compound, space group, system, method, remark, result
zinc-blende SiGe, -, "Ni_{Si} defect, atomically ordered alloy, global-minimum geometry for each charge state q", HSE06, the same atoms are lower as another defect; the spin is unsure; not checked against measurements, ε(0/−) − Ev 0.38 eV; linear pressure coefficient of ε(0/-1) − E_VBM 0 meV/GPa; pressure derivative of the (0/-1) level depth below the conduction-band minimum -18 meV/GPa
baddeleyite-type hafnium dioxide, -, "Ta_{Hf}-Sn_{Hf} associate, M_tot = 0 μ_B at q = +1, M_tot = 1 μ_B at q = 0, metastable state at q = 0", r2SCAN, one charge is never the lowest (negative U); this method missed its lab check, ε(+/0) − Ev 3.77 eV; Ec − ε(+/0) 0.82 eV
m-zirconium oxide, -, "As_{O} defect, O site with 4 Zr ligands, mean bond length 2.21 Å, net spin moment 0 μB when the charge is +5 and 1 μB when it is +4, metastable geometry at charge +5", DD-r2SCAN, it has rearranged away from the named sites; one charge is never the lowest (negative U); an unsure charge correction, ε(5+/4+) − Ev 2.09 eV; Ec − ε(5+/4+) 3.92 eV
macedonite (lead titanium oxide), -, "Se_{O} defect, Wyckoff 1b site, 1-fold coordinated by Ti, mean neighbour distance 1.76 Å", HSE06, the host's gap is unsure, ε(+/0) − Ev 0.72 eV; Ec − ε(+/0) 2.39 eV
zinc-blende aluminum antimonide, -, Rh_{Al} defect, DD-RSH-CAM, "spin-orbit coupling matters here, and is left out; less sure for a partly filled d or f shell", ε(+/0) − Ev 0.40 eV; Ec − ε(+/0) 1.39 eV; ε(0/−) − Ev 0.66 eV; Ec − ε(0/−) 1.13 eV; ε(−/2−) − Ev 1.25 eV; Ec − ε(−/2−) 0.54 eV
magnesium aluminum oxide spinel, -, Sb_{Mg} defect, r2SCAN with HSE06 band edges, the host's gap may be too narrow, ε(2+/+) − Ev 2.78 eV; Ec − ε(2+/+) 4.40 eV; ε(+/0) − Ev 5.54 eV; Ec − ε(+/0) 1.65 eV; ε(0/−) − Ev 6.35 eV; Ec − ε(0/−) 0.83 eV
Al₇BN₈, Cm, "Asᵢ defect, ordered alloy", r2SCAN with HSE06 band edges, a lower state may be missing; an unsure finite-size correction; the host's gap may be too narrow, ε(3+/+) − Ev 2.06 eV; Ec − ε(3+/+) 3.02 eV
4H-silicon carbide, -, "Al_{C} defect, at a hexagonal (h) C lattice site, total spin moment 2 μB in the +1 charge state and 1 μB in the 0 charge state", r2SCAN, the same atoms are lower as another defect; the spin is unsure; this method missed its lab check, ε(+/0) − Ev 1.00 eV; Ec − ε(+/0) 1.61 eV